Formula  Case  Method  Remark  Core-level C 1s binding-energy shift (relative to C bonded to 3 H and Al in gaseous AlHMe2) [eV]  Initial-state part of the C 1s shift (relative to C bonded to 3 H and Al in gaseous AlHMe2) [eV]  Final-state (screening) part of the C 1s shift (relative to C bonded to 3 H and Al in gaseous AlHMe2) [eV]
hydroxylated monoclinic HfO2(-111), with 2.3 terminal OH and 2.3 bridging OH per nm²  C atom (bonded to 3 H and Al) of intact adsorbed AlHMe2, coverage 0.76 per nm²  r2SCAN ΔSCF on r2SCAN+rVV10 geometries  not checked against measurements; a bond of the surface opens  -1.91  -0.83  -1.08